Simulation summary

r2SCAN ΔSCF on r2SCAN+rVV10 geometries gives a C atom (in C12H10Co2O6; bonded to O, C and 2 Co) of reacted dicobalt hexacarbonyl tert-butylacetylene (rearranged) on hydroxylated monoclinic ZrO2(-111), with 4.5 bridging OH per nm² (coverage 0.75 per nm²) (remark: its lab check passed, but had no case like this; other products may be lower) a core-level C 1s binding energy (from the vacuum level of the adsorbate-free surface, calibrated to one measured line) of 291.17 eV.
PBEsol ΔSCF on r2SCAN+rVV10 geometries gives a C atom (in C8H20N2Si; bonded to 2 H, N and C; one of 4 alike) of reacted SiH2(NEt2)2 (split into C8H20N2Si (on Ir) and 2 × H (on Ir)) on clean Ir(111) surface (coverage 0.63 per nm²) (remark: its lab check passed, but had no case like this; other products may be lower; a charge-transfer final state, so the main line may lie higher) a core-level C 1s binding energy (from the Fermi level, calibrated to one measured line) of 285.79 eV.
PBEsol ΔSCF on r2SCAN+rVV10 geometries predicts that a C atom (in C3H9OSi; bonded to 3 H and C) of the adsorbed product of the step O-H* + SiHMe(OEt)2 → O-SiHMe(OEt)* + EtOH on amorphous SiO2 with 4.1 OH per nm² (coverage 0.69 per nm²) (remark: its lab check passed, but had no case like this; one small patch, and a learned potential made the glass; the surface is metastable, as it has a lower form; the product may have lower forms) has a core-level C 1s binding energy (from the vacuum level of the adsorbate-free surface, calibrated to one measured line) of 290.42 eV.
HSE06 ΔSCF on r2SCAN+rVV10 geometries gives a C atom (bonded to 2 C and O) of intact adsorbed phenol on bare (100)-oriented silicon surface with asymmetric dimers in a primitive (2×2) pattern (coverage 0.85 per nm²) (remark: less sure, as electrons probably drifted into a level that the hole pulls down) a core-level C 1s binding energy (from the vacuum level of the adsorbate-free surface, calibrated to one measured line) of 290.82 eV.
PBEsol ΔSCF on r2SCAN+rVV10 geometries predicts that a C atom (in CH3; bonded to 3 H, and to 3 Co of the surface) of the adsorbed product of the step OMe* → O* + CH3* (earlier: OMe is adsorbed alone) on clean Co(0001) surface (coverage 1.19 per nm²) (remark: the product may have lower forms) has a core-level C 1s binding energy (from the Fermi level, calibrated to one measured line) of 283.75 eV.
PBEsol ΔSCF on r2SCAN+rVV10 geometries predicts that a C atom (bonded to N and 2 C; C-N 1.36 Å, C-C 1.40 to 1.41 Å) of intact adsorbed benzotriazole on TiO$_{2}$(101) (anatase, clean surface) (coverage 0.86 per nm²) (remark: its lab check passed, but had no case like this) has a core-level C 1s binding energy (from the vacuum level of the adsorbate-free surface, calibrated to one measured line) of 291.06 eV.
PBEsol ΔSCF on r2SCAN+rVV10 geometries predicts that a C atom (in C8H13Pt; bonded to 3 H and Pt; one of 2 alike) of reacted Pt(MeCp)Me3 (split into C8H13Pt (on Ga and N) and CH3 (on Ga)) on clean GaN(10-10) surface (coverage 1.01 per nm²) (remark: its lab check passed, but had no case like this; other products may be lower) has a core-level C 1s binding energy (from the vacuum level of the adsorbate-free surface, calibrated to one measured line) of 288.97 eV.
RPBE ΔSCF on r2SCAN+rVV10 geometries gives a C atom (bonded to H and 2 C, and to Cu of the surface; one of 3 alike) of intact adsorbed (1,3-cyclohexadiene)(methylcyclopentadienyl)iridium on clean Cu(111) surface (coverage 0.67 per nm²) (remark: its lab check passed, but had no case like this; partly dissociated, with a bond stretched by over 18%) a core-level C 1s binding energy (from the Fermi level, calibrated to one measured line) of 283.92 eV.